Calculated properties

rhombohedral Sr2SbTaO6 (space group R-3), under an applied pressure of 6 GPa | DFT-PBEsol | lowest optical phonon at the zone centre (negative if imaginary) -63.35 cm⁻¹
monoclinic CaSrBa2Se3S (space group Pm) | DFT-r2SCAN | calculated band gap 2.4 eV
orthorhombic Na4AgCl5 (space group Immm) | r2SCAN+rVV10 | calculated band gap 3.2 eV
A15 Cr3Pt (space group Pm-3n) | DFT-r2SCAN | density of states within about 0.2 eV of the Fermi level 1.407 states/eV per atom
trigonal Ga2InTeSe2 (space group P3m1), +2% equibiaxial strain in (0001) | r2SCAN+D3(BJ) | energy relative to the unstrained cell 6.259 meV/atom | mean in-plane stress, positive in tension 1.785 GPa
rhombohedral In3MgLa4 (space group R-3m) | DFT-HSE06 | volume 31 Å³/atom
tetragonal Zn2CaSi2 (space group I4/mmm) | PET-MAD-S 1.6 (machine-learned potential) | volume 18 Å³/atom
orthorhombic Ni7Pd2Fe2Mn (space group Pmm2), -3% equibiaxial strain in (001) | DFT-PBEsol | density of states within about 0.4 eV of the Fermi level 0.874 states/eV per atom | spin polarisation near the Fermi level -35.08 % | largest spin moment on one atom 3.262 μB | mean in-plane stress, positive in tension -9.581 GPa
tetragonal MgYAsO (space group P4/nmm) | MACE-MPA-0 (machine-learned potential) | elastic constant C44 19.79 GPa | Poisson's ratio (Hill average) 0.315 | longitudinal speed of sound in a polycrystal 5.067 km/s | transverse speed of sound in a polycrystal 2.633 km/s | elastic Debye temperature 333.4 K
rhombohedral Zn4RbP3 (space group R-3m) | HSE12 | calculated band gap 1.3 eV
Ga2CrTeO8 (space group Cmmm), +1.2% biaxial strain in the (001) plane | SevenNet-0 (machine-learned potential) | volume 11 Å³/atom
orthorhombic ZrYNO2 (space group I2_12_12_1), under an applied pressure of 12 GPa | DFT-HSE06 | volume 12 Å³/atom